First-principles data

LiNb (Pm-3m, No. 221) by PET-OMat-S (machine-learned potential) -> formation energy 0.61 eV per atom